Calculated properties

Crystal; Space group; System; Method; Voronoi spin population of the atom [electrons]
monoclinic HfO2; P21/c; W on the Hf site paired with Y on the Hf site, charge -1, spin 1, about C1 symmetry, nucleus: Hf with 7 O at 2.04 to 2.24 Å, 3.4 Å from the atom with the most spin; r2SCAN on HSE06 geometries; 0.008